Relaxed structures from a DFT study of interstitial O at the perfect basal screw dislocation in AlN (P63mc)

They can include metastable forms and reference structures, such as a clean host or a free molecule. Learned potentials proposed many of the starting structures, and made any amorphous part.

The defect in the perfect supercell (Al288N288O, charge -1, net moment 1 μB), relaxed in r2SCAN:
577
Lattice="16.144 -14.9349 0 16.144 14.9349 0 0 0 12.4276" pbc="T T T"
Al 12.55 -9.969 -0.001
N 12.55 -8.07 0
N 23.322 -8.076 0
Al 8.964 -7.478 0
Al 14.346 -7.484 -0.001
Al 19.731 -7.496 0
N 8.972 -5.584 0.002
N 14.349 -5.584 -0.001
N 19.73 -5.592 0
N 25.111 -5.582 -0.001
Al 7.174 -4.975 0.006
Al 12.556 -4.993 -0.001
Al 17.938 -5.003 -0.001
Al 23.317 -5 0
N 12.567 -3.092 -0.001
N 17.939 -3.102 0
N 23.315 -3.098 0
Al 3.551 -2.479 0.04
Al 14.359 -2.508 -0.001
Al 19.732 -2.514 0
Al 25.108 -2.507 0
N 14.362 -0.608 0
N 19.733 -0.613 0
N 25.108 -0.606 -0.001
Al 12.571 -0.011 -0.001
Al 17.941 -0.024 0
Al 23.316 -0.02 0
N 12.567 1.889 -0.001
N 17.94 1.874 -0.001
N 23.316 1.879 0
Al 3.592 2.424 0.006
Al 14.359 2.474 0
Al 19.732 2.465 0
Al 25.108 2.475 -0.001
N 8.99 4.4 0
N 14.357 4.373 0
N 25.109 4.374 0
Al 17.93 4.944 0
Al 7.179 4.951 0.003
Al 12.565 4.97 0
Al 23.315 4.962 -0.001
N 17.919 6.83 -0.001
N 12.559 6.868 0
N 23.315 6.86 0.001
Al 8.97 7.452 -0.001
Al 14.354 7.458 0
N 14.347 9.355 0
Al 12.557 9.948 0
Al 17.944 9.968 -0.001
O 5.009 -2.002 0.986
Al 20.636 -9.995 1.546
N 6.25 -5.579 1.549
Al 6.593 -2.277 1.511
N 0.874 -0.599 1.547
Al 4.577 -0.201 1.469
N 4.509 1.824 1.539
Al 17.025 12.426 1.548
N 15.233 -13.045 1.552
Al 17.032 -12.458 1.553
N 11.652 -10.558 1.552
N 17.032 -10.556 1.555
Al 15.243 -9.971 1.552
N 9.86 -8.069 1.555
N 15.242 -8.071 1.552
N 20.63 -8.084 1.55
Al 11.653 -7.479 1.553
Al 17.041 -7.494 1.551
Al 22.423 -7.494 1.552
N 11.658 -5.579 1.554
N 17.04 -5.591 1.552
N 22.421 -5.589 1.553
Al 9.864 -4.983 1.553
Al 15.248 -5 1.553
Al 20.628 -5.003 1.552
Al 26.009 -4.994 1.553
N 9.889 -3.079 1.559
N 15.252 -3.099 1.554
N 20.628 -3.101 1.553
N 26.003 -3.094 1.553
Al 11.679 -2.495 1.556
Al 17.044 -2.512 1.553
Al 22.42 -2.511 1.553
Al 27.797 -2.502 1.552
N 11.683 -0.596 1.556
N 17.046 -0.612 1.554
N 22.42 -0.611 1.553
N 27.794 -0.601 1.552
N 6.549 -0.366 1.59
Al 9.887 0.001 1.558
Al 15.253 -0.021 1.554
Al 20.628 -0.023 1.553
Al 26.003 -0.015 1.553
Al 31.379 -0.014 1.553
N 9.88 1.904 1.557
N 15.25 1.877 1.554
N 20.628 1.877 1.554
N 26.002 1.885 1.553
Al 6.293 2.426 1.556
Al 11.674 2.482 1.555
Al 17.042 2.461 1.554
Al 22.42 2.469 1.553
Al 27.796 2.477 1.552
N 6.286 4.358 1.553
N 11.673 4.381 1.554
N 17.038 4.353 1.554
N 22.42 4.367 1.553
Al 9.881 4.981 1.554
Al 15.251 4.964 1.554
Al 20.626 4.952 1.554
Al 26.003 4.967 1.554
N 20.619 6.85 1.555
N 9.873 6.876 1.553
N 15.245 6.862 1.554
Al 22.415 7.449 1.552
Al 11.665 7.461 1.554
Al 17.042 7.451 1.553
N 17.041 9.349 1.553
N 11.659 9.358 1.553
Al 20.542 9.766 1.563
Al 15.249 9.949 1.553
N 15.218 11.845 1.552
N 3.778 -3.483 1.653
N 17.941 -13.054 3.097
Al 14.342 -12.458 3.104
N 14.342 -10.557 3.105
N 19.735 -10.579 3.099
Al 12.55 -9.969 3.105
Al 17.944 -9.984 3.102
N 12.551 -8.069 3.106
N 17.939 -8.079 3.105
N 23.322 -8.076 3.106
Al 8.958 -7.471 3.105
Al 14.347 -7.485 3.106
Al 19.733 -7.493 3.101
N 8.955 -5.568 3.103
N 14.348 -5.584 3.107
N 19.731 -5.59 3.104
N 25.111 -5.582 3.107
Al 7.152 -4.967 3.09
Al 12.555 -4.992 3.107
Al 17.938 -5.003 3.105
Al 23.317 -4.999 3.106
N 7.198 -3.059 3.097
N 12.566 -3.092 3.112
N 17.939 -3.102 3.106
N 23.315 -3.098 3.106
N 28.686 -3.089 3.108
Al 9.011 -2.484 3.129
Al 14.358 -2.507 3.109
Al 19.732 -2.513 3.106
Al 25.108 -2.506 3.106
N 3.595 -0.635 3.089
N 9.038 -0.588 3.14
N 14.362 -0.608 3.109
N 19.733 -0.613 3.107
N 25.108 -0.606 3.106
N 30.48 -0.599 3.108
Al 1.804 -0.025 3.085
Al 12.571 -0.011 3.112
Al 17.941 -0.024 3.108
Al 23.316 -0.02 3.106
Al 28.692 -0.012 3.106
N 12.567 1.889 3.111
N 17.939 1.875 3.109
N 23.316 1.879 3.106
N 28.69 1.889 3.106
Al 3.608 2.436 3.073
Al 9.002 2.511 3.118
Al 14.359 2.474 3.109
Al 19.732 2.466 3.108
Al 25.108 2.475 3.106
N 8.991 4.403 3.109
N 14.357 4.372 3.109
N 19.73 4.364 3.11
N 25.107 4.374 3.106
Al 17.927 4.942 3.108
Al 7.179 4.951 3.104
Al 12.565 4.97 3.109
Al 23.314 4.963 3.107
N 17.914 6.828 3.11
N 12.559 6.868 3.108
N 23.312 6.862 3.106
Al 19.709 7.389 3.135
Al 8.97 7.451 3.107
Al 14.354 7.457 3.108
N 14.347 9.355 3.108
Al 12.556 9.947 3.107
Al 17.93 9.947 3.114
Al 14.339 12.434 3.109
Al 3.473 -2.527 3.164
Al 7.271 0.084 3.177
N 7.219 1.964 3.153
N 19.692 9.244 3.173
N 17.81 11.841 3.173
Al 17.045 -12.467 4.649
Al 6.267 -2.483 4.647
Al 4.492 -0.019 4.63
N 15.241 -13.041 4.656
N 11.651 -10.556 4.658
N 17.038 -10.563 4.655
Al 15.246 -9.975 4.656
Al 20.625 -9.978 4.652
N 9.858 -8.065 4.658
N 15.244 -8.073 4.658
N 20.626 -8.075 4.656
Al 11.653 -7.48 4.659
Al 17.041 -7.49 4.656
Al 22.422 -7.491 4.657
N 6.274 -5.574 4.654
N 11.655 -5.581 4.659
N 17.04 -5.589 4.658
N 22.421 -5.588 4.659
Al 9.859 -4.99 4.661
Al 15.247 -4.999 4.66
Al 20.628 -5.003 4.658
Al 26.008 -4.993 4.66
N 4.475 -3.101 4.666
N 9.881 -3.092 4.675
N 15.252 -3.099 4.662
N 20.628 -3.101 4.659
N 26.001 -3.093 4.66
Al 11.673 -2.502 4.668
Al 17.044 -2.512 4.66
Al 22.42 -2.51 4.659
Al 27.794 -2.501 4.66
N 0.886 -0.589 4.659
N 6.3 -0.584 4.662
N 11.689 -0.603 4.672
N 17.046 -0.613 4.661
N 22.42 -0.61 4.659
N 27.793 -0.6 4.66
Al 9.905 0.001 4.685
Al 15.254 -0.02 4.662
Al 20.628 -0.022 4.66
Al 26.003 -0.014 4.659
Al 31.384 -0.007 4.657
N 4.494 1.885 4.652
N 9.89 1.901 4.673
N 15.252 1.879 4.662
N 20.628 1.877 4.661
N 26.002 1.886 4.66
Al 6.281 2.498 4.677
Al 11.678 2.484 4.667
Al 17.044 2.465 4.664
Al 22.422 2.468 4.66
Al 27.796 2.478 4.658
N 6.278 4.394 4.67
N 11.671 4.383 4.663
N 17.04 4.36 4.667
N 22.424 4.364 4.661
Al 20.63 4.945 4.669
Al 9.877 4.977 4.666
Al 15.25 4.963 4.663
Al 26.002 4.969 4.659
N 20.634 6.832 4.679
N 9.871 6.874 4.664
N 15.242 6.859 4.664
Al 11.664 7.459 4.662
Al 17.036 7.45 4.663
Al 22.415 7.457 4.659
N 17.024 9.343 4.671
N 11.658 9.357 4.661
Al 15.239 9.947 4.666
Al 20.613 9.929 4.659
N 15.2 11.845 4.681
Al 16.983 12.446 4.698
N 17.938 -13.045 6.208
Al 14.345 -12.457 6.209
N 14.343 -10.556 6.21
N 19.73 -10.56 6.208
Al 12.55 -9.969 6.211
Al 17.936 -9.977 6.208
N 12.55 -8.069 6.212
N 17.936 -8.075 6.211
N 23.322 -8.064 6.215
Al 8.961 -7.475 6.214
Al 14.347 -7.485 6.211
Al 19.731 -7.489 6.21
N 8.962 -5.576 6.214
N 14.348 -5.585 6.212
N 19.731 -5.588 6.212
N 25.111 -5.579 6.214
Al 7.165 -4.981 6.212
Al 12.553 -4.994 6.214
Al 17.938 -5.001 6.211
Al 23.317 -4.997 6.212
N 7.17 -3.081 6.209
N 12.564 -3.095 6.219
N 17.941 -3.101 6.212
N 23.314 -3.097 6.212
N 28.679 -3.089 6.219
Al 3.58 -2.501 6.22
Al 8.966 -2.495 6.218
Al 14.356 -2.508 6.216
Al 19.733 -2.513 6.212
Al 25.106 -2.505 6.212
N 3.591 -0.6 6.197
N 8.98 -0.594 6.221
N 14.364 -0.609 6.218
N 19.734 -0.613 6.213
N 25.106 -0.605 6.212
N 30.481 -0.594 6.212
Al 1.795 -0.011 6.205
Al 7.18 -0.007 6.226
Al 12.574 -0.012 6.223
Al 17.942 -0.024 6.214
Al 23.315 -0.019 6.213
Al 28.691 -0.009 6.212
N 7.185 1.895 6.223
N 12.57 1.887 6.219
N 17.941 1.873 6.216
N 23.315 1.88 6.214
N 28.692 1.892 6.211
Al 3.59 2.471 6.2
Al 8.976 2.484 6.218
Al 14.36 2.475 6.217
Al 19.732 2.464 6.216
Al 25.106 2.477 6.212
N 8.975 4.384 6.215
N 14.355 4.373 6.217
N 19.73 4.359 6.219
N 25.107 4.377 6.213
Al 7.178 4.972 6.217
Al 12.564 4.97 6.217
Al 17.939 4.959 6.216
Al 23.314 4.967 6.214
N 12.558 6.867 6.216
N 17.936 6.855 6.216
N 23.314 6.866 6.214
Al 8.971 7.457 6.215
Al 14.351 7.457 6.217
Al 19.729 7.451 6.218
N 19.726 9.349 6.224
N 14.341 9.354 6.219
Al 12.551 9.946 6.216
Al 17.93 9.943 6.215
N 17.924 11.845 6.223
Al 14.325 12.44 6.224
N 15.24 -13.042 7.763
Al 17.038 -12.459 7.76
N 11.651 -10.556 7.764
N 17.035 -10.558 7.761
Al 15.243 -9.971 7.763
Al 20.628 -9.973 7.762
N 9.859 -8.067 7.767
N 15.243 -8.071 7.764
N 20.629 -8.071 7.763
Al 11.653 -7.479 7.766
Al 17.039 -7.487 7.764
Al 22.422 -7.482 7.766
N 6.276 -5.575 7.77
N 11.654 -5.58 7.767
N 17.04 -5.587 7.765
N 22.42 -5.582 7.766
Al 9.858 -4.986 7.769
Al 15.247 -4.999 7.765
Al 20.627 -5 7.766
Al 26.006 -4.991 7.768
N 4.478 -3.089 7.772
N 9.864 -3.087 7.769
N 15.255 -3.1 7.766
N 20.627 -3.1 7.766
N 25.997 -3.092 7.767
Al 6.271 -2.498 7.778
Al 11.661 -2.503 7.769
Al 17.046 -2.513 7.766
Al 22.42 -2.511 7.767
Al 27.787 -2.499 7.767
N 0.888 -0.595 7.757
N 6.28 -0.597 7.773
N 11.669 -0.602 7.77
N 17.049 -0.614 7.767
N 22.421 -0.611 7.766
N 27.789 -0.599 7.763
Al 4.482 -0.012 7.755
Al 9.873 -0.008 7.773
Al 15.26 -0.018 7.768
Al 20.629 -0.024 7.767
Al 26 -0.013 7.765
Al 31.384 -0.009 7.762
N 4.486 1.892 7.757
N 9.877 1.893 7.769
N 15.256 1.88 7.768
N 20.629 1.874 7.768
N 26.001 1.887 7.765
Al 6.28 2.479 7.769
Al 11.669 2.48 7.769
Al 17.047 2.47 7.768
Al 22.42 2.471 7.767
Al 27.794 2.479 7.763
N 6.281 4.381 7.767
N 11.666 4.379 7.768
N 17.044 4.367 7.769
N 22.42 4.37 7.767
Al 9.871 4.97 7.768
Al 15.253 4.965 7.769
Al 20.626 4.961 7.768
Al 26.003 4.969 7.766
N 9.868 6.869 7.768
N 15.248 6.862 7.769
N 20.627 6.858 7.769
Al 11.661 7.458 7.768
Al 17.041 7.455 7.77
Al 22.417 7.46 7.769
N 11.654 9.356 7.768
N 17.034 9.352 7.771
Al 15.243 9.947 7.769
Al 20.621 9.949 7.773
N 15.232 11.848 7.767
Al 17.032 12.438 7.771
N 17.933 -13.04 9.314
Al 14.339 -12.454 9.314
N 14.341 -10.554 9.315
N 19.727 -10.553 9.312
Al 12.549 -9.968 9.318
Al 17.934 -9.972 9.314
N 12.551 -8.069 9.319
N 17.935 -8.071 9.317
N 23.322 -8.065 9.318
Al 8.961 -7.475 9.321
Al 14.347 -7.484 9.318
Al 19.731 -7.491 9.319
N 8.962 -5.576 9.322
N 14.35 -5.585 9.319
N 19.731 -5.588 9.319
N 25.111 -5.579 9.321
Al 7.164 -4.974 9.331
Al 12.557 -4.994 9.319
Al 17.938 -5.003 9.32
Al 23.316 -4.998 9.322
N 7.165 -3.075 9.341
N 12.572 -3.096 9.312
N 17.94 -3.102 9.32
N 23.314 -3.097 9.321
N 28.681 -3.089 9.316
Al 3.58 -2.503 9.336
Al 8.963 -2.496 9.326
Al 14.361 -2.508 9.317
Al 19.733 -2.514 9.321
Al 25.106 -2.505 9.321
N 3.582 -0.599 9.296
N 8.977 -0.594 9.324
N 14.365 -0.608 9.318
N 19.734 -0.614 9.321
N 25.106 -0.605 9.319
N 30.47 -0.595 9.307
Al 1.787 -0.009 9.315
Al 7.173 -0.01 9.33
Al 12.575 -0.011 9.316
Al 17.942 -0.024 9.321
Al 23.315 -0.019 9.32
Al 28.685 -0.008 9.315
N 7.185 1.894 9.315
N 12.57 1.888 9.318
N 17.941 1.873 9.32
N 23.316 1.88 9.319
N 28.688 1.892 9.316
Al 3.586 2.48 9.312
Al 8.975 2.483 9.32
Al 14.361 2.475 9.32
Al 19.732 2.465 9.319
Al 25.107 2.476 9.319
N 8.975 4.384 9.321
N 14.356 4.373 9.32
N 19.73 4.36 9.318
N 25.108 4.375 9.319
Al 7.178 4.971 9.318
Al 12.564 4.97 9.32
Al 17.939 4.96 9.322
Al 23.314 4.965 9.32
N 12.559 6.867 9.32
N 17.936 6.856 9.323
N 23.315 6.864 9.321
Al 8.971 7.457 9.32
Al 14.352 7.458 9.321
Al 19.729 7.452 9.321
N 19.725 9.346 9.317
N 14.343 9.355 9.32
Al 12.553 9.947 9.32
Al 17.932 9.947 9.326
N 17.923 11.848 9.315
Al 14.329 12.439 9.314
N 0.848 -0.583 10.842
N 15.228 -13.036 10.866
Al 17.028 -12.45 10.865
N 11.653 -10.557 10.872
N 17.032 -10.55 10.865
Al 15.241 -9.97 10.871
Al 20.624 -9.983 10.875
N 9.861 -8.069 10.873
N 15.241 -8.07 10.873
N 20.626 -8.077 10.873
Al 11.655 -7.481 10.873
Al 17.04 -7.492 10.874
Al 22.421 -7.492 10.876
N 6.275 -5.58 10.882
N 11.662 -5.583 10.873
N 17.04 -5.59 10.874
N 22.421 -5.589 10.874
Al 9.867 -4.992 10.873
Al 15.247 -5 10.873
Al 20.627 -5.004 10.874
Al 26.008 -4.992 10.874
N 4.463 -3.109 10.883
N 9.906 -3.095 10.851
N 15.252 -3.099 10.873
N 20.627 -3.102 10.874
N 26.002 -3.092 10.873
Al 6.253 -2.482 10.932
Al 11.686 -2.5 10.863
Al 17.045 -2.513 10.873
Al 22.419 -2.511 10.874
Al 27.795 -2.501 10.873
N 6.282 -0.575 10.896
N 11.689 -0.601 10.866
N 17.047 -0.613 10.874
N 22.42 -0.61 10.874
N 27.793 -0.6 10.871
Al 4.461 0.004 10.861
Al 9.902 0.002 10.859
Al 15.255 -0.02 10.874
Al 20.628 -0.023 10.874
Al 26.002 -0.014 10.873
Al 31.362 -0.003 10.86
N 4.494 1.908 10.852
N 9.889 1.901 10.867
N 15.252 1.879 10.874
N 20.628 1.876 10.874
N 26.002 1.886 10.873
Al 6.281 2.497 10.86
Al 11.677 2.484 10.871
Al 17.044 2.465 10.872
Al 22.422 2.467 10.873
Al 27.796 2.478 10.872
N 6.281 4.394 10.866
N 11.671 4.382 10.873
N 17.041 4.36 10.87
N 22.424 4.363 10.873
Al 20.63 4.946 10.868
Al 9.876 4.975 10.87
Al 15.252 4.964 10.874
Al 26.003 4.967 10.873
N 20.633 6.833 10.86
N 9.871 6.873 10.871
N 15.245 6.861 10.873
Al 11.664 7.459 10.874
Al 17.039 7.456 10.877
Al 22.415 7.457 10.876
N 17.031 9.349 10.873
N 11.658 9.357 10.874
Al 20.613 9.938 10.883
Al 15.245 9.95 10.873
N 15.21 11.847 10.859
Al 17.003 12.452 10.853
N 3.473 -0.508 12.335
N 17.904 -13.015 12.42
Al 14.342 -12.457 12.425
N 14.342 -10.556 12.426
N 19.732 -10.582 12.426
Al 17.941 -9.991 12.425
N 17.937 -8.082 12.426
N 7.287 -3.091 12.404
N 28.687 -3.088 12.425
Al 9.045 -2.488 12.396
N 9.035 -0.587 12.407
N 30.478 -0.596 12.423
Al 1.736 0.018 12.402
Al 28.69 -0.011 12.426
Al 7.259 0.075 12.394
N 28.689 1.89 12.426
N 7.216 1.955 12.392
Al 8.999 2.507 12.422
N 19.73 4.363 12.426
Al 19.712 7.399 12.404
N 19.702 9.257 12.379
N 17.852 11.859 12.379
Al 14.339 12.436 12.423
